| Crystal | Space group | Method | Net magnetic moment [μB per atom] | lab value |
|---|---|---|---|---|
| L12 PtNi3 | Pm-3m, cubic | PBEsol+SOC | 0.56 | saturation moment per atom = 0.415 μB (Cu3Au type, 0 K, ordered state) |